cubic Laves phase LaRu$_{2}$ | BEEF-vdW | spin magnetic moment μ$_{S}$ on the lanthanum atom 0.00 μ_B | spin magnetic moment μ$_{S}$ on the ruthenium atom 0.00 μ_B
dhcp La | r2SCAN+D3 | spin magnetic moment μ$_{S}$ on the lanthanum atom 0.00 μ_B